1. Ag2GaBS4 [I-4], (100) surface, 8.2 Å film: HISS (remark: doubtful: it includes the strain energy of another functional's geometry) surface energy 0.68 J/m²
2. NaSrAs [F-43m], (110) surface, 10.1 Å film: HSE06 surface energy 0.54 J/m²